crystal, symmetry, case, method, remark, result
hexagonal Pd2Ge, -, Al_{i}, r²SCAN, with the framework broken, binding energy of one added Al atom 0.37 eV
ordered Hf0.5Zr2.5N2, "C2/m, No. 12", Al_{i}, r²SCAN, -, binding energy of one added Al atom -2.87 eV; voltage for one added Al atom -0.96 V; volume that one added Al atom takes up 18.7 Å³; change of the cell's net moment with one Al atom added 0.00 μB
ZnIn2GeN4, "I-42m, No. 121", Al_{i}, r²SCAN, "with one Ge atom pushed out of its site, may include the filling of a band, with the framework broken", binding energy of one added Al atom -1.96 eV
BaLa8CoSi6O26, P3, interstitial Al, r²SCAN+U, with the framework broken, binding energy of one added Al atom -0.65 eV
Ti2V3C4, C2/m, interstitial Al, r²SCAN, "with one C atom pushed out of its site, with the framework broken", binding energy of one added Al atom -4.60 eV
Ni5B2, "C2/c, No. 15", Al_{i}, r²SCAN, with the framework broken, binding energy of one added Al atom -1.28 eV
NbW5, "Cmmm, No. 65", Al_{i}, r²SCAN, -, binding energy of one added Al atom -7.82 eV; voltage for one added Al atom -2.61 V; volume that one added Al atom takes up 23.1 Å³; change of the cell's net moment with one Al atom added 0.00 μB
Cs2K2TeO5, "P4_2/mnm, No. 136", Al_{i}, r²SCAN, with the framework broken, binding energy of one added Al atom 2.44 eV
YZr3N4, Pm-3m, interstitial Al, r²SCAN, "with one N atom pushed out of its site, with the framework broken", binding energy of one added Al atom -6.73 eV
α-PbO2, Pbcn, interstitial Al, r²SCAN, -, binding energy of one added Al atom 7.16 eV; voltage for one added Al atom 2.39 V; volume that one added Al atom takes up 27.5 Å³; change of the cell's net moment with one Al atom added 0.00 μB
YCo(CN)6, "P6_3/mmc, No. 194", Al_{i}, r²SCAN, -, binding energy of one added Al atom -2.80 eV; voltage for one added Al atom -0.93 V; volume that one added Al atom takes up 2.7 Å³; change of the cell's net moment with one Al atom added 1 μB
ordered Hg0.25Cd0.75Te, "I-42m, No. 121", Al_{i}, r²SCAN+rVV10, may include the filling of a band, binding energy of one added Al atom -2.53 eV; voltage for one added Al atom -0.84 V
Ca2V2O7, P-1, interstitial Al, r²SCAN, -, binding energy of one added Al atom 2.02 eV; voltage for one added Al atom 0.67 V; volume that one added Al atom takes up 12.6 Å³; change of the cell's net moment with one Al atom added 3 μB